First-principles data

Crystal & System & Functional & Remark & Result \\
\hline
polar o-phase (Pca21) HfO₂ (001) film with 8 layers of metal ions and vacuum on both sides & polar c axis, 1 O²⁻ moved from the negative face to the positive face per 1×2 surface supercell of 52 Å² & r2SCAN+rVV10 & not checked against measurements & average M–O_2c bond length on the positive polar face 1.98 Å; average Bader charge of 2-fold coordinated O on the positive polar surface -1.26 e; average M–O_4c bond length on the positive polar face 2.23 Å; average Bader charge of 4-fold coordinated O on the positive polar surface -1.37 e \\
polar o-phase (Pca21) Hf₀.₅Zr₀.₅O₂ (110) film with 3 layers of metal ions and vacuum on both sides & polarization along the c axis, alternating Hf/Zr layers, bare surfaces & r2SCAN+rVV10 & not checked against measurements; it may have no barrier to the lower form; only metastable & mean bond length of oxygen with 2 cation neighbours on the face of lower vacuum level E_vac 2.02 Å; mean Bader charge on O atoms coordinated by 2 cations on the lower-vacuum-level face -1.25 e; mean bond length of oxygen with 3 cation neighbours on the face of lower vacuum level E_vac 2.12 Å; mean Bader charge on O atoms coordinated by 3 cations on the lower-vacuum-level face -1.31 e \\
polar o-phase (Pca21) ZrO₂ (011) film with 12 layers of metal ions and vacuum on both sides & polar c axis, 1 O²⁻ moved from the negative face to the positive face per 1×2 surface supercell of 76 Å² & r2SCAN+rVV10 & not checked against measurements & average metal–oxygen bond distance for O bonded to 2 cations at the negatively poled surface 2.03 Å; mean net atomic charge from Bader analysis for oxygen bonded to 2 cations on the face at the negative end of the polarisation -1.28 e; average metal–oxygen bond distance for O bonded to 3 cations at the negatively poled surface 2.13 Å; mean net atomic charge from Bader analysis for oxygen bonded to 3 cations on the face at the negative end of the polarisation -1.32 e \\
a free-standing (101) film of 4 cation layers cut from rutile (P42/mnm) TiO2 & bare & r2SCAN+rVV10 & not checked against measurements & avg. bond length of surface O (CN = 2) 1.83 Å; average Bader charge of surface O_2c -1.10 e; avg. bond length of surface O (CN = 3) 2.01 Å; average Bader charge of surface O_3c -1.21 e \\